Calculated properties

HSE06 hybrid DFT predicts that monoclinic ordered AgAuSe0.5S0.5 (Pm, No. 6) has a density of 7.684 g/cm³, a mean distance to the nearest neighbour of 2.416 Å, a mean distance from S to its 4 nearest neighbours of 2.421 Å and a mean distance from Se to its 4 nearest neighbours of 2.522 Å. r2SCAN meta-GGA gives rhombohedral Cd7STe6 (R-3m, No. 166) a density of 6.974 g/cm³, a mean distance to the nearest neighbour of 2.981 Å, a lattice constant a of 4.229 Å, a lattice constant c of 73.06 Å and a mean distance from the Cd site to its 6 nearest neighbours of 3.000 Å.